Simulation summary

- O vacancy near the interface of HfO2/SiO2 on Si(001) (model 2), 2.0 Å into amorphous HfO2 from interface 3 (the second SiO2/HfO2 interface), site bonded to 3 Hf: TASK (remark: one site in one model; a metastable level in HSE06; a nearby site is lower; a lower state of another sort isn't counted; the same calculation in HSE06 missed its lab check) defect level (+1/0) above EV of silicon 0.56 eV
- O interstitial close to the Si(111)/SiO2 interface, depth of 6.2 Å in amorphous SiO2 from interface 1, 2 Si neighbor(s) in charge state 0, 2 Si neighbor(s) in charge state -2: HISS (remark: one site in one model; includes a wider rearrangement of the stack; the defect moves or rebonds away from this site; not converged with the cell's size; its depth differs with its charge; the same calculation in HSE06 missed its lab check) defect level (0/-2) above EV of silicon 0.56 eV
- near-interfacial V_Si center in an Al2O3-on-Si(001) stack, at a depth of 4.6 Å in the Si from interface 1, between its upper (001) surface and Al2O3, site bound to 4 Si: hybrid DFT (HSE06) (remark: one site in one model; the defect moves or rebonds away from this site; a nearby site is lower; a lower state of another sort isn't counted; includes a wider rearrangement of the stack; not converged with the cell's size; this method missed its lab check) defect level (0/-2) above EV of silicon 0.82 eV, thermodynamic transition level (0/-2), energy below the conduction band minimum of Si 0.31 eV, (0/-2) charge transition level above the a-Al2O3 VBM 3.02 eV, energy from the 0/-2 transition level up to the amorphous Al2O3 CBM 2.42 eV
- nitrogen on the silicon site near the HfO2/silicon(001) interface, d = 2.1 Å into Si, interface 1: upper Si(001)/HfO2: hybrid DFT (HSE06) (remark: one site in one model; includes a wider rearrangement of the stack; its depth differs with its charge; this method missed its lab check) defect level (+1/0) above EV of silicon 0.30 eV
- V_O near the interfaces of a Hf0.5Zr0.5O2/SiO2 bilayer on Si(001), 0.2 Å into the Si from interface 4, the lower (001) face of Si against SiO2, at a site bonded to 2 Si: hybrid DFT (HSE06) (remark: one site in one model; one charge is only metastable; this method missed its lab check) defect level (0/-2) above EV of silicon 1.97 eV, thermodynamic transition level (0/-2), energy below the conduction band minimum of Si -0.84 eV, (0/-2) charge transition level above the a-Hf0.5Zr0.5O2 VBM 5.25 eV, energy from the 0/-2 transition level up to the amorphous Hf0.5Zr0.5O2 CBM 0.05 eV, (0/-2) charge transition level above the a-SiO2 VBM 5.74 eV, energy from the 0/-2 transition level up to the amorphous SiO2 CBM 1.73 eV
- a Si vacancy near the interface of Si2N2O on Si(001), 3.5 Å into the Si from interface 2, at a site bonded to 4 Si: HISS (remark: one site in one model; one charge is only metastable; includes a wider rearrangement of the stack; its rebonding leaves an atom further out short of a bond; the same calculation in HSE06 missed its lab check) defect level (+2/+1) above EV of silicon -0.21 eV
- near-interface O vacancy complexed with 2 H atoms at Si4O5N2/Si(001), 1.5 Å into the a-Si4O5N2 from interface 1: HISS (remark: one site in one model; one charge is only metastable; its depth differs with its charge; the same calculation in HSE06 missed its lab check) defect level (+1/0) above EV of silicon -1.33 eV
- interstitial H near the interfaces of the ZrO2/SiO2/Si(001) structure, 0.7 Angstrom into the amorphous SiO2 layer from interface 2, the first SiO2–ZrO2 interface, bonded to 1 O at charge +1, to 1 Zr at charge -1: TASK (remark: one site in one model; one charge is only metastable; the H stays a proton, with its electrons on the stack's own atoms; its depth differs with its charge; the same calculation in HSE06 missed its lab check) defect level (0/-1) above EV of silicon -2.11 eV
- N-vacancy center plus extra F in the near-interface region of the Si3N4/Si(001) structure, 2.1 Å into the a-Si3N4 from interface 1: HISS (remark: one site in one model; one charge is only metastable; includes a wider rearrangement of the stack; the same calculation in HSE06 missed its lab check) defect level (-1/-2) above EV of silicon 2.66 eV